DFT results

| compound | case | theory | remark | segregation energy from its most stable form, which pushes one Ni off its site into an interstice, in bulk NiSi (negative if bound) (most stable site) [eV] |
|---|---|---|---|---|
| interstitial O at the (110) twin boundary in MnP-type NiSi | one solute atom per 0.68 nm² | RPBE | not checked against measurements | -0.64 |